Simulation summary

Q: What does DFT-r2SCAN give for the (10-11) face of Pd7Ag2 (No. 162) (10.6 Å thin film)?
A: The specific surface energy is 1.64 J m-2.

Q: What does DFT-r2SCAN give for Sc4Ni5Zn (P4/mmm)?
A: The density of states N(E) averaged over approximately E_F ± 0.2 eV is 0.591 states/eV per atom.

Q: What does r2SCAN+D3(BJ) give for substitutional Sb on the Se site (site 2 of 3) in CdZn5Se3Te3 (No. 8) (1 out of 9)?
A: The net μ_spin per cell is 0.970 μ_B and the largest on-site spin moment is 0.208 μ_B.

Task: estimate the r2SCAN+D3(BJ) result for neutral antisite Bi on the Ti sublattice in ordered Hf0.75Ti0.25Bi (No. 59) (vs. pure elements, 32 atoms/cell).
Answer: energy of formation 1.66 eV

Q: What does DFT-r2SCAN give for Li4Ba2Cd4SiGe3 (No. 8) (remark: doubtful: it includes the strain energy of another functional's geometry)?
A: The ΔE_f is -0.43 eV/atom.

Q: What does OFR2 give for V2AuS4 (No. 44)?
A: The density of states N(E) averaged over approximately E_F ± 0.2 eV is 0.720 states/eV per atom.

Task: estimate the DFT-r2SCAN result for a neutral Zn interstitial in Hg5ZnSeTe5 (P1) (36-atom cell).
Answer: max. displacement of host atoms 0.233 Å

Q: What does HISS give for MgSc3S (No. 221)?
A: The VRH Poisson's ratio is 0.207.

Task: estimate the r2SCAN-L result for substitutional Bi on the Zr site in Hf3ZrS7Te (No. 156) (1 out of 4).
Answer: density of states N(E) averaged over approximately E_F ± 0.4 eV 0.134 states/eV per atom

Q: What does r2SCAN+D3(BJ)-ATM give for a sheet of Mo2S3Te (C2/m) (2 layers) (remark: doubtful)?
A: The CBM effective mass is 0.66 m0.

Task: estimate the SevenNet-0 (machine-learned potential) result for substitutional Al on the Pt site (site 1 of 2) in YRh2Pt (No. 12) (1 out of 9).
Answer: substitutional energy -0.60 eV

Q: What does DFT (LDA) give for the (010) face of VMo3 (No. 71) (4.4 Å thin film)?
A: The work function is 4.98 eV.